First-principles data

According to PET-MAD-S 1.6 (machine-learned potential), SrLaAuIn (F-43m) has a formation enthalpy of -0.66 eV per atom. According to HSE06+D3(BJ), NbBSe (R-3m) has a density of electronic states g(E) within roughly 0.2 eV on either side of the Fermi level of 0.171 states/eV per atom.